Calculated properties

antiperovskite Sr3PbO (Pm-3m)
functional: vdW-DF-cx
enthalpy of formation: -1.72 eV per atom

cubic SrCaScReO6 (F-43m)
functional: vdW-DF2
remark: doubtful: it includes the strain energy of another functional's geometry
enthalpy of formation: -2.97 eV per atom